| Formula | Symmetry | Functional | Formation energy [eV/atom] |
|---|---|---|---|
| Ca5Pt2 | C2/c, no. 15 | DFT (r2SCAN) | -0.74 |
| Ti3NbRu4 | P4/mmm | PET-MAD-S 1.6 (machine-learned potential) | -0.71 |